Ge at the Σ17 (530)[001] symmetric tilt grain boundary in bcc Mo, one solute atom per 0.87 nm² | r²SCAN (remark: not checked against measurements) | E(solute at its most stable site on either fracture surface) − E(solute on a substitutional site in bulk Mo): -2.36 eV